Computed values

LuB in Cmcm by DFT-r2SCAN => density 9.32 g/cc, ΔE vs. competing phases 108 meV per atom, cohesive energy (E_coh) 5.73 eV/atom, density of states at the Fermi level 0.52 per eV per atom
Si4N5 in R-3 by DFT-r2SCAN => density 2.92 g/cc, ΔE vs. competing phases 105 meV per atom, cohesive energy (E_coh) 5.88 eV/atom
lead(II) zirconate in Pnma by DFT-r2SCAN => density 8.15 g/cc, ΔE vs. competing phases 46 meV per atom, cohesive energy (E_coh) 6.10 eV/atom [experiment: PbZrO3 (Pbam): density = 8.3 g/cm³]
Sr2MgO2Br2 in I4/mmm by r2SCAN+rVV10 => density 4.75 g/cc, ΔE vs. competing phases 37 meV per atom, cohesive energy (E_coh) 4.82 eV/atom
Cu2Ir13O30 in Pm by DFT-r2SCAN => density 10.43 g/cc, ΔE vs. competing phases 39 meV per atom, cohesive energy (E_coh) 4.99 eV/atom, density of states at the Fermi level 0.41 per eV per atom
BaCaGeO4 in Pnma by DFT-r2SCAN => density 4.79 g/cc, ΔE vs. competing phases 19 meV per atom, cohesive energy (E_coh) 5.51 eV/atom
Si2Te in Cmcm by r2SCAN+D4 => density 3.91 g/cc, ΔE vs. competing phases 56 meV per atom, density of states at the Fermi level 0.07 per eV per atom
BaMn2Bi2 in P-3m1 by r2SCAN+rVV10 => density 6.99 g/cc, ΔE vs. competing phases 62 meV per atom, cohesive energy (E_coh) 3.33 eV/atom
SrZr3N4 in R-3m by DFT-r2SCAN => density 6.55 g/cc, ΔE vs. competing phases 8 meV per atom, cohesive energy (E_coh) 6.51 eV/atom, density of states at the Fermi level 0.21 per eV per atom
NaLiO in P4/nmm by DFT-r2SCAN => density 2.57 g/cc, ΔE vs. competing phases 8 meV per atom, cohesive energy (E_coh) 3.49 eV/atom
ScMo3B8 in Fmmm by DFT-r2SCAN => density 6.53 g/cc, ΔE vs. competing phases 87 meV per atom, cohesive energy (E_coh) 6.40 eV/atom, density of states at the Fermi level 0.34 per eV per atom
Pb7PdAl16Se16S16 in C2 by HSEsol => density 4.67 g/cc